Calculated properties

tetragonal Ni12CoFe3 [P4/mmm] by MACE-MPA-0 (machine-learned potential) → c44 135.0 GPa, Poisson's ratio (Hill) 0.290
monoclinic In2Cu2S3Te [C2], point defect Ag(Cu), site fraction 1/8 by hybrid DFT (HSE06) → calculated largest energy gap near the Fermi level 1.092 eV, calculated energy of the lowest unoccupied state relative to the highest occupied state 1.092 eV
tetragonal MnTl2NaCl6 [I4/m] by DFT (r2SCAN) → unit cell dimension a 6.920 Å, unit cell dimension c 10.77 Å
rhombohedral SnSb3 [R-3m], (0001) surface plane, 11.0 Å thick film by DFT (PBEsol) (remark: doubtful) → density of states within about 0.2 eV of the Fermi energy 0.382 states/eV per atom
monoclinic Ba6NO3F2 [C2/m], point defect Cs(Ba) (site 2 of 2), site fraction 1/18 by HSE12 → density of states within about 0.4 eV of the Fermi energy 0.146 states/eV per atom
tetragonal ZrO2 [P42/nmc] by hybrid DFT (HSE06) → unit cell dimension a 3.591 Å, unit cell dimension c 5.198 Å; vs experiment: a = 5.11 Å (tetragonal, face-centred fluorite-type cell)
MnCo3Al2 [P4/mmm] by DFT (r2SCAN) → density of states within about 0.2 eV of the Fermi energy 0.443 states/eV per atom, spin polarization near EF 41.77 %, Voigt–Reuss–Hill shear modulus 123.2 GPa, Hill-averaged Young's modulus 299.8 GPa, c11 285.7 GPa, c12 116.7 GPa
CoTeI [C2/m], sheet, 2 layers by LDA+U → calculated band gap 0.54 eV
monoclinic Li4Rb2Br5Cl [C2] by DFT (r2SCAN) → formation energy from the elements -1.95 eV per atom
cubic Laves phase Cr2Nb, point defect In(Cr), site fraction 1/16 by OFR2 → substitutional energy 1.02 eV
monoclinic Sn2TaZrS8 [P2/m] by HSE06+D3(BJ) → density of states within about 0.4 eV of the Fermi energy 0.165 states/eV per atom
cubic WV [Fd-3m], point defect C(i)[0], supercell size: 32 atoms by DFT (r2SCAN) → density of states within about 0.4 eV of the Fermi energy 0.825 states/eV per atom